formula & symmetry & system & functional & remark & a_iso(¹¹B) [MHz] & b(¹¹B) (A∥ = a + 2b) [MHz] & nuclear quadrupole coupling constant of ¹¹B [MHz] & atomic spin population (Voronoi partitioning) [electrons] \\
\hline
cubic BN & F-43m & pair made of C on the B site and Mg on the B site, charge -1, spin 1/2, about C1 symmetry, nucleus: B with 4 N at 1.50 to 1.58 Å, 2.36 Å from the atom with the most spin & DD-PBE0 on HSE06 geometries & this charge is never the stable one & 26.5 & 2.07 & -0.42 & 0.022 \\